Calculations on gaseous TaCl4(OH) (name: tetrachloro(hydroxo)tantalum) with CCSD(T)//ωB97X-D3(BJ) (remark: not checked against measurements) yield a vertical ionization potential of 11.25 eV, an adiabatic ionization energy of 10.08 eV, a VEA of 2.01 eV, an EA_adiab of 2.34 eV and a VDE of the anion of 2.62 eV.

With B2GP-PLYP-D3(BJ)//ωB97X-D3(BJ), we obtain for gaseous P(NH2)(NHtBu)2 (name: aminobis(tert-butylamino)phosphine) (remark: not checked against measurements) a vertical ionization potential of 7.81 eV and an adiabatic ionization energy of 6.71 eV.

Calculations on gaseous SbCl3(OMe2) (name: trichloro(dimethyl ether)antimony) with PBE0-D3(BJ)//ωB97X-D3(BJ) (remark: not checked against measurements) yield a vertical ionization potential of 9.67 eV, an adiabatic ionization energy of 9.19 eV, a VEA of 0.20 eV, an adiabatic electron affinity (anion is a weakly bound complex of fragments) of 1.74 eV and a vertical detachment energy (VDE) of the anion as a loosely bound fragment complex of 3.65 eV.

Calculations on gaseous Mn(OH)(Me-amd) (name: (N,N'-dimethylacetamidinato)(hydroxo)manganese) with ωB97M-V//ωB97X-D3(BJ) (remark: not checked against measurements; spin-contaminated) yield a vertical ionization potential of 7.64 eV, an EA_adiab of 0.08 eV and a VDE of the anion of 0.35 eV.

Calculations on gaseous Nb(tBu)Cl4 (name: (tert-butyl)tetrachloroniobium) with ωB97M-V//ωB97X-D3(BJ) (remark: not checked against measurements) yield a vertical ionization potential of 9.75 eV, an adiabatic ionisation potential (AIP) for forming the cation as weakly bound fragments of 7.35 eV, a VEA of 2.57 eV, an EA_adiab of 2.96 eV and a VDE of the anion of 3.17 eV.

Calculations on gaseous CrO2(OiPr)2 (name: diisopropoxodioxochromium) with B2GP-PLYP-D3(BJ)//ωB97X-D3(BJ) (remark: not checked against measurements; the double hybrid and the other functionals disagree; spin-contaminated) yield a vertical ionization potential of 13.16 eV, an EA_adiab of 1.15 eV and a VDE of the anion of 1.51 eV.

With PBE0-D3(BJ)//ωB97X-D3(BJ), we obtain for gaseous YCl2(NiPr2) (name: dichloro(diisopropylamido)yttrium) (remark: not checked against measurements) a vertical ionization potential of 7.80 eV, an adiabatic ionization energy of 7.37 eV, an AEA (anion rearranges) of 0.92 eV and a vertical detachment energy of the isomerized anion of 1.26 eV.

Calculations on gaseous CoCp(CO)(SMe2) (name: carbonyl(cyclopentadienyl)(dimethyl sulfide)cobalt) with PBE0-D3(BJ)//ωB97X-D3(BJ) (remark: not checked against measurements; the double hybrid and the other functionals disagree; a ground state's spin is unsure) yield a vertical ionization potential of 6.11 eV, an adiabatic ionization energy of 5.82 eV and an adiabatic electron affinity (anion is a weakly bound complex of fragments) of 0.53 eV.

Calculations on gaseous Ge(hmds)2 (name: bis(bis(trimethylsilyl)amido)germanium) with ωB97M-V//ωB97X-D3(BJ) (remark: not checked against measurements) yield a vertical ionization potential of 7.79 eV, an adiabatic ionization energy of 7.16 eV, a VEA of 0.18 eV, an EA_adiab of 0.82 eV and a VDE of the anion of 1.31 eV.

Calculations on gaseous YH(OiPr)2 (name: hydridodiisopropoxoyttrium) with r2SCAN-D4//ωB97X-D3(BJ) (remark: not checked against measurements) yield a vertical ionization potential of 8.05 eV, an ionization energy (adiabatic, cation rearranged) of 6.99 eV, a VEA of 0.49 eV, an EA_adiab of 0.71 eV and a VDE of the anion of 0.80 eV.

Calculations on gaseous TiCl3(dmp) (name: trichloro(3-dimethylaminopropyl)titanium) with PBE0-D3(BJ)//ωB97X-D3(BJ) (remark: not checked against measurements) yield a vertical ionization potential of 9.14 eV, a VEA of 1.46 eV, an EA_adiab of 1.96 eV and a VDE of the anion of 2.31 eV.

Calculations on gaseous V(vinyl)4 (name: tetravinylvanadium) with B2GP-PLYP-D3(BJ)//ωB97X-D3(BJ) (remark: not checked against measurements) yield a vertical ionization potential of 6.79 eV, an ionization energy (adiabatic, cation rearranged) of 4.96 eV, a VEA of 1.37 eV, an EA_adiab of 1.84 eV and a VDE of the anion of 2.13 eV.

With B2GP-PLYP-D3(BJ)//ωB97X-D3(BJ), we obtain for gaseous W(vtms)(CO)4 (name: tetracarbonyl(vinyltrimethylsilane)tungsten) (remark: not checked against measurements) a vertical ionization potential of 7.62 eV, an ionization energy (adiabatic, cation rearranged) of 7.40 eV, a VEA of 0.38 eV, an AEA (anion rearranges) of 1.61 eV and a vertical detachment energy of the isomerized anion of 2.28 eV.

Calculations on gaseous MoF5(NiPr2) (name: (diisopropylamido)pentafluoromolybdenum) with ωB97M-V//ωB97X-D3(BJ) (remark: not checked against measurements) yield a vertical ionization potential of 9.94 eV, a VEA of 3.12 eV, an EA_adiab of 3.57 eV and a VDE of the anion of 3.90 eV.

Calculations on gaseous LaCl2(OtBu) (name: (tert-butoxo)dichlorolanthanum) with CCSD(T)//ωB97X-D3(BJ) (remark: not checked against measurements) yield a vertical ionization potential of 10.03 eV, an adiabatic ionization energy of 9.21 eV, a VEA of 1.00 eV, an EA_adiab of 1.09 eV and a VDE of the anion of 1.22 eV.

With ωB97M-V//ωB97X-D3(BJ), we obtain for gaseous VCl3(NiPr2) (name: trichloro(diisopropylamido)vanadium) (remark: not checked against measurements; spin-contaminated) a vertical ionization potential of 8.54 eV and a VDE of the anion of 3.41 eV.